Q: What does a collision-limit estimate on PBE0-D3(BJ) give for the gas-phase reaction [ZnMeI]2 → 2 ZnMeI (remark: not checked against measurements)?
A: The upper-bound log10 k(p→∞) at 200 °C, with k in s⁻¹ is 9.3, the upper-bound log10 k(p→∞) at 300 °C, with k in s⁻¹ is 10.5 and the upper-bound log10 k(p→∞) at 400 °C, with k in s⁻¹ is 11.4.

Q: What does a collision-limit estimate on ωB97M-V//PBE0-D3(BJ) give for the gas-phase reaction BMe2(NC4H8) → BMe2 + NC4H8 (NC4H8: pyrrolidino) (remark: not checked against measurements)?
A: The upper-bound log10 k(p→∞) at 200 °C, with k in s⁻¹ is -37.3, the upper-bound log10 k(p→∞) at 300 °C, with k in s⁻¹ is -27.2 and the upper-bound log10 k(p→∞) at 400 °C, with k in s⁻¹ is -20.1.

Q: What does a collision-limit estimate on ωB97M(2)//PBE0-D3(BJ) give for the gas-phase reaction BrF3 → BrF2 + F (remark: not checked against measurements)?
A: The upper-bound log10 k(p→∞) at 200 °C, with k in s⁻¹ is -8.4, the upper-bound log10 k(p→∞) at 300 °C, with k in s⁻¹ is -3.9 and the upper-bound log10 k(p→∞) at 400 °C, with k in s⁻¹ is -0.8.

Q: What does a collision-limit estimate on ωB97M(2)//PBE0-D3(BJ) give for the gas-phase reaction VO(OiPr)3 → VO(OiPr)2 + OiPr (remark: not checked against measurements)?
A: The upper-bound log10 k(p→∞) at 200 °C, with k in s⁻¹ is -20.7, the upper-bound log10 k(p→∞) at 300 °C, with k in s⁻¹ is -13.2 and the upper-bound log10 k(p→∞) at 400 °C, with k in s⁻¹ is -7.9.